formula  symmetry  system  method  result  measured
LaPdZnAl2  Imm2, orthorhombic  -  r²SCAN  formation enthalpy -0.63 eV atom⁻¹  -
CuZnF4  I-4, tetragonal  -  HSE06  calculated E_gap 5.36 eV  -
Ca6Ag5Zn  Cmmm, orthorhombic  -  r²SCAN  width of the photon-energy range with hyperbolic dispersion 0.00 eV; absorptive part ε2 of the interband dielectric function averaged from 800 to 2500 nm 5.7  -
RbSrFeBr5  C2/c, monoclinic  -  r2SCAN+U+rVV10  nearest-neighbour bond length d(Fe–Br) 2.46 Å; nearest-neighbour bond length d(Sr–Br) 2.91 Å; nearest-neighbour bond length d(Rb–Br) 3.29 Å  -
ZrTi2NiPd3As4  Pm, monoclinic  -  r²SCAN  Zr 4d contribution to N(EF) in states per eV per Zr atom 0.17; Ti 3d contribution to N(EF) in states per eV per Ti atom 0.34; Ni 3d contribution to N(EF) in states per eV per Ni atom 0.17; Pd 4d contribution to N(EF) in states per eV per Pd atom 0.071; As 4s contribution to N(EF) in states per eV per As atom 0.003; As 4p contribution to N(EF) in states per eV per As atom 0.070  -
LaYS3 (lanthanum yttrium sulfide)  Pnma, orthorhombic  -  r2SCAN+rVV10  La-site Vzz -11.5 ×10²¹ V/m²; η of the EFG at La 0.56; La quadrupolar coupling magnitude 57.4 MHz; highest nuclear quadrupole resonance frequency of lanthanum 11.9 MHz; Y-site Vzz -2.48 ×10²¹ V/m²; η of the EFG at Y 0.75  -
Y8BiSb5  I-4, tetragonal  121Sb Mössbauer spectroscopy  r2SCAN+rVV10  average isomer shift relative to InSb 1.69 mm/s  -
CsNdCdTe3  Cmcm, orthorhombic  -  r2SCAN+rVV10  shear modulus of elasticity 13.0 GPa; modulus of elasticity 32.2 GPa; Poisson's ratio ν 0.24; ρ 5.58 g/cc; bulk modulus B 19.3 GPa; elastic anisotropy (universal index) 1.4  density 5.596 g/cm³ (orthorhombic, X-ray density)
Na2Bi(CO3)(PO4)  P2_1/m, monoclinic  -  r²SCAN  average electron effective mass 0.97 m₀  -
Zr4InC2Te  P-6m2, hexagonal  -  r²SCAN  absorptive part ε2 of the interband dielectric function averaged from 800 to 2500 nm 33  -
NbHS2  R3m, rhombohedral  -  HSE06  calculated E_gap 2.39 eV  -
LaRuGeSi2  I4mm, tetragonal  -  r²SCAN  Drude plasma frequency 4.06 eV; rms band velocity at the Fermi level 5.49 ×10⁵ m/s; ρ·λ 17.8 ×10⁻¹⁶ Ω m²; minimum plasma frequency 3.63 eV; ωp,max 4.81 eV; best-axis ρλ 12.8 ×10⁻¹⁶ Ω m²  -
CePrN2  R-3m, rhombohedral  -  r²SCAN  nearest-neighbour bond length d(Ce–N) 2.51 Å; nearest-neighbour bond length d(Pr–N) 2.62 Å  -
YCoSi3  I4mm, tetragonal  -  r²SCAN  interband part of Im ε(ω) at a photon energy of 0.5 eV 39; interband part of Im ε(ω) at a photon energy of 0.75 eV 33; interband part of Im ε(ω) at a photon energy of 1 eV 23; interband part of Im ε(ω) at a photon energy of 1.25 eV 27; interband part of Im ε(ω) at a photon energy of 1.5 eV 35; interband part of Im ε(ω) at a photon energy of 2 eV 27  -
Ti3Ni4  R-3, rhombohedral  -  r²SCAN  Bader volume averaged over Ti sites 9.6 Å³; Bader volume averaged over Ni sites 15.3 Å³  -
BaMn2AsP  I4mm, tetragonal  -  r²SCAN  effective mass of holes in the a–b plane 1.7 m₀; mh* (∥ c) 0.61 m₀  -